Mg2TeO5 (space group Cmcm, no. 63) | RS-DDH | onset of the high-absorption region (α ≥ 10/μm): 6.538 eV | optical reflectivity at a wavelength of 589 nm: 6.326 % | RI at 589 nm: 1.672 | k at 589 nm: 0.000 | RI at 193 nm: 2.043 | k at 193 nm: 0.096
Sb2TeO6 (space group Aea2, no. 41) | r2SCAN meta-GGA | onset of the high-absorption region (α ≥ 10/μm): 3.253 eV | optical reflectivity at a wavelength of 589 nm: 17.52 % | RI at 589 nm: 2.421 | k at 589 nm: 0.193 | RI at 193 nm: 2.240 | k at 193 nm: 1.368
KCO2H (space group Cmcm), +2% biaxial strain in the (100) plane | HSE06 hybrid DFT | onset of the high-absorption region (α ≥ 10/μm): 7.275 eV | optical reflectivity at a wavelength of 589 nm: 3.628 % | RI at 589 nm: 1.471 | k at 589 nm: 0.000 | RI at 193 nm: 1.662 | k at 193 nm: 0.003
CuGa2AsSe2 (space group I-4m2) | HSE06 hybrid DFT | onset of the high-absorption region (α ≥ 10/μm): 2.123 eV | optical reflectivity at a wavelength of 589 nm: 29.89 % | RI at 589 nm: 3.347 | k at 589 nm: 0.446 | RI at 193 nm: 2.677 | k at 193 nm: 2.298
ScAlO3 perovskite | r2SCAN meta-GGA | onset of the high-absorption region (α ≥ 10/μm): 5.723 eV | optical reflectivity at a wavelength of 589 nm: 11.89 % | RI at 589 nm: 2.053 | k at 589 nm: 0.000 | RI at 193 nm: 2.888 | k at 193 nm: 0.996
Bi3GaS3Te3 (space group Pm, no. 6), +1.2% biaxial strain in the (001) plane | GW (G0W0 from r2SCAN) | onset of the high-absorption region (α ≥ 10/μm): 2.130 eV | optical reflectivity at a wavelength of 589 nm: 42.58 % | RI at 589 nm: 4.714 | k at 589 nm: 0.434 | RI at 193 nm: 0.938 | k at 193 nm: 1.816
Y2SiCrO8 (space group I-4, no. 82), at 6 GPa | HSE06 hybrid DFT | onset of the high-absorption region (α ≥ 10/μm): 2.292 eV | optical reflectivity at a wavelength of 589 nm: 21.50 % | RI at 589 nm: 2.725 | k at 589 nm: 0.096 | RI at 193 nm: 1.935 | k at 193 nm: 0.743
PtN2O2 (space group R-3m), +1.2% uniaxial strain along [1-100] | HSE06+D3(BJ) | onset of the high-absorption region (α ≥ 10/μm): 3.854 eV | optical reflectivity at a wavelength of 589 nm: 14.68 % | RI at 589 nm: 2.242 | k at 589 nm: 0.000 | RI at 193 nm: 1.644 | k at 193 nm: 1.504